DFT results

tetragonal Ni₆TiSb in P4/mmm, #123 by r²SCAN → Ni d bandwidth W_d (middle 80% of filled states) 3.05 eV